{"compound": "Pt4Pd3In", "space_group": "I4/mmm", "method": "hybrid DFT (HSE06)", "remark": "without LO-TO splitting", "highest-frequency Γ mode without LO–TO splitting [cm^-1]": 206}